At the r2SCAN+rVV10 level, the (100) surface of NbWMo2 (Immm) (9.5 Å film) shows a work function of 4.13 eV.
According to HSE06, orthorhombic Ba1 Pd1 Sr2(001) surface (Cmcm, orthorhombic) (20.7 Å film) has a work function of 2.43 eV.
According to HISS, hexagonal Pd2 Si1 Y1(101̄0) surface (P6₃/mmc, hexagonal) (3.7 Å film) has a work function of 3.52 eV.
At the MVS level, monoclinic P1 Pd3 Pt1(110) surface (C2/m, monoclinic) (10.6 Å film) shows a work function of 4.47 eV.
According to HISS, the (100) surface of Pd3Au8 (C2/m) (8.6 Å film) has a work function of 5.17 eV.
According to HSE06, orthorhombic Ag5 Bi1 Pd6(010) surface (Cmmm, orthorhombic) (12.5 Å film) has a work function of 4.53 eV.
At the r2SCAN+SOC level, the (010) surface of Ta2NbP (Cmcm) (4.8 Å film) shows a work function of 4.32 eV.
At the PBEsol level, monoclinic Al3 Ga2 Mg2(100) surface (C2/m, monoclinic) (9.4 Å film) shows a work function of 4.04 eV.
According to HSE06, tetragonal Cu2 Pd3 W1(110) surface (P4/mmm, tetragonal) (7.8 Å film) has a work function of 4.61 eV.
At the r2SCAN level, orthorhombic As2 La3 P1(001) surface (Immm, orthorhombic) (19.3 Å film) shows a work function of 3.46 eV.
At the HSE06 level, tetragonal Pt1 Rh2 Ru1(100) surface (I4/mmm, tetragonal) (7.6 Å film) shows a work function of 5.30 eV.
According to r2SCAN+rVV10, monoclinic Hf1 Ni2 Ti1(010) surface (P2₁/m, monoclinic) (5.9 Å film) has a work function of 4.12 eV.